First-principles data

| formula | symmetry | theory | result |
|---|---|---|---|
| lanthanum zinc nitride La5Zn2N2 | Ima2, no. 46 | r2SCAN+rVV10 | average Bader volume of La 26.5 Å3; average Bader volume of Zn 37.0 Å3; average Bader volume of N 17.5 Å3 |
| Ti2CBi | R-3m, no. 166 | r2SCAN meta-GGA | average Bader volume of Ti 10.3 Å3; average Bader volume of C 14.9 Å3; average Bader volume of Bi 29.0 Å3 |
| bismuth copper tungsten oxide BiCuW2O8 | P-1, no. 2 | r2SCAN meta-GGA | average Bader volume of Bi 17.5 Å3; average Bader volume of Cu 14.2 Å3; average Bader volume of W 9.2 Å3; average Bader volume of O 13.7 Å3 |
| ScZr3Nb | P-1 | r2SCAN meta-GGA | average Bader volume of Sc 14.5 Å3; average Bader volume of Zr 23.9 Å3; average Bader volume of Nb 25.7 Å3 |
| AgGa3(BO3)4 | R32, no. 155 | r2SCAN meta-GGA | average Bader volume of Ag 15.1 Å3; average Bader volume of Ga 6.8 Å3; average Bader volume of B 1.4 Å3; average Bader volume of O 12.5 Å3 |
| Na4LiPa3Se8 | R-3m | r2SCAN+rVV10 | average Bader volume of Na 9.5 Å3; average Bader volume of Li 4.2 Å3; average Bader volume of Pa 21.5 Å3; average Bader volume of Se 37.4 Å3 |
| lanthanum aluminum oxide La4Al2O9 | P2_1/c, no. 14 | r2SCAN meta-GGA | average Bader volume of La 19.1 Å3; average Bader volume of Al 3.6 Å3; average Bader volume of O 16.9 Å3 |
| Li7Ba2 | R-3m | r2SCAN meta-GGA | average Bader volume of Li 5.5 Å3; average Bader volume of Ba 45.3 Å3 |
| Nb3AsN | Cmcm | r2SCAN meta-GGA | average Bader volume of Nb 14.3 Å3; average Bader volume of As 19.7 Å3; average Bader volume of N 10.1 Å3 |
| CaPdCu4 intermetallic | F-43m, no. 216 | r2SCAN meta-GGA | average Bader volume of Ca 11.7 Å3; average Bader volume of Pd 20.1 Å3; average Bader volume of Cu 13.6 Å3 |
| HfSb | Cmcm | r2SCAN meta-GGA | average Bader volume of Hf 17.0 Å3; average Bader volume of Sb 28.9 Å3 |
| CaNi4Cu8 intermetallic | I4/mmm, no. 139 | r2SCAN meta-GGA | average Bader volume of Ca 12.2 Å3; average Bader volume of Ni 12.2 Å3; average Bader volume of Cu 12.7 Å3 |
| Y2Ni3RuGa4 | P-4m2 | r2SCAN meta-GGA | average Bader volume of Y 15.3 Å3; average Bader volume of Ni 16.3 Å3; average Bader volume of Ru 20.1 Å3; average Bader volume of Ga 16.1 Å3 |
| C20H25NO4 | P1, no. 1 | r2SCAN+rVV10 | average Bader volume of C 8.9 Å3; average Bader volume of H 6.8 Å3; average Bader volume of O 15.7 Å3; average Bader volume of N 10.6 Å3 |
| cesium gold americium selenide CsAuAmSe3 | Cmcm, no. 63 | r2SCAN+rVV10 | average Bader volume of Cs 36.4 Å3; average Bader volume of Au 24.0 Å3; average Bader volume of Am 19.8 Å3; average Bader volume of Se 32.7 Å3 |
| Hf4V2In5 intermetallic | P2/m, no. 10 | r2SCAN meta-GGA | average Bader volume of Hf 18.0 Å3; average Bader volume of V 16.7 Å3; average Bader volume of In 25.5 Å3 |